Simulation summary

Crystal  Symmetry  Functional  Result
BaCa2V2O8  R-3  r2SCAN shifted to the HSE06 gap  refractive index extrapolated to infinite wavelength 1.98; high-frequency dielectric constant 3.92; refractive index n (λ = 589 nm) 2.02; birefringence Δn at long wavelengths 0.027; Δn at 589 nm 0.030; Abbe number 31
CaSnS3  R-3, #148  r2SCAN shifted to the HSE06 gap  refractive index extrapolated to infinite wavelength 2.45; high-frequency dielectric constant 5.99; refractive index n (λ = 589 nm) 2.63; birefringence Δn at long wavelengths 0.059; Δn at 589 nm 0.077; Abbe number 8.8
Li2IBr  P3m1  r2SCAN+rVV10 shifted to the HSE06 gap  refractive index extrapolated to infinite wavelength 1.75; high-frequency dielectric constant 3.07; refractive index n (λ = 589 nm) 1.79; birefringence Δn at long wavelengths 0.007; Δn at 589 nm 0.008; Abbe number 32
CePtSb  F-43m, #216  r2SCAN+rVV10 shifted to the HSE06 gap  refractive index extrapolated to infinite wavelength 4.16; high-frequency dielectric constant 17.3; refractive index n (λ = 589 nm) 4.89; optical absorption edge at 1 μm⁻¹ (direct transitions only) 1.03 eV; calculated offset of the absorption onset above the band gap 0.14 eV; optical absorption edge at 10 μm⁻¹ (direct transitions only) 1.10 eV
RaPb3F8  I4/mmm, #139  r2SCAN shifted to the HSE06 gap  refractive index extrapolated to infinite wavelength 1.73; high-frequency dielectric constant 3.00; refractive index n (λ = 589 nm) 1.76; birefringence Δn at long wavelengths 0.000; Δn at 589 nm 0.000; Abbe number 40
cesium tetraphenylborate (C24H20BCs)  I-42m, #121  r2SCAN+rVV10 shifted to the HSE06 gap  refractive index extrapolated to infinite wavelength 1.75; high-frequency dielectric constant 3.05; refractive index n (λ = 589 nm) 1.79; birefringence Δn at long wavelengths 0.077; Δn at 589 nm 0.087; Abbe number 23
Rb2TlNpO6  I4/mmm, #139  r2SCAN shifted to the HSE06 gap + SOC  refractive index extrapolated to infinite wavelength 2.06; high-frequency dielectric constant 4.23; refractive index n (λ = 589 nm) 2.14; birefringence Δn at long wavelengths 0.059; Δn at 589 nm 0.084; optical absorption edge at 1 μm⁻¹ (direct transitions only) 3.16 eV
C14H10N4O4  P-1, #2  r2SCAN+rVV10 shifted to the HSE06 gap  refractive index extrapolated to infinite wavelength 1.74; high-frequency dielectric constant 3.01; refractive index n (λ = 589 nm) 1.77; birefringence Δn at long wavelengths 0.470; Δn at 589 nm 0.511; Abbe number 28